Calculations on the reaction Ru(cymene)* → Ru(cyclo[C(C(CH3)2)CHCHC(CH3)CHCH])* + H* on Ru(0001) (cymene: p-cymene) with optB88-vdW//rev-vdW-DF2 (remark: the same calculation in rev-vdW-DF2 missed its lab check) yield a forward barrier Ea,fwd, referenced to the adsorbed reactant of 1.03 eV.
Calculations on Cl transfer from adsorbed SiCl3OCH(CH3)2 to the Si/Ti-terminated C54-TiSi2(131) surface (unit cell with a < b < c) to give SiCl2OCH(CH3)2* and Cl* with RPBE//rev-vdW-DF2 (remark: the reactant is unbound in this method, so this means little) yield a forward barrier Ea,fwd, referenced to the adsorbed reactant of 0.21 eV.